Q: What does optB88-vdW give for a (001) surface slab of BaIn₆Ir₄ (thickness ≈ 10 Å, indices referred to the ordered cell)?
A: The calculated energy band gap is 0.0 eV.

Q: What does r²SCAN-L give for Ag₂MgSe₄Sn (C2, #5)?
A: The optical absorption threshold at 10 per micron is 1.699 eV, the reflectance at 589 nm is 25.99 %, the n(589 nm) is 2.518, the extinction coefficient k at 589 nm is 1.111, the n(193 nm) is 2.111 and the extinction coefficient k at 193 nm is 1.727.

Q: What does LDA give for low-temperature orthorhombic sodium cyanide(001) surface (Pmmn, #59) (slab thickness = 14.6 Å)?
A: The VBM depth below vacuum is 7.2 eV.

Task: estimate the r2SCAN result for HgS₃Sn₂(100) surface (I4/mmm, #139) (slab thickness = 5.9 Å).
Answer: surface energy 0.4 J/m²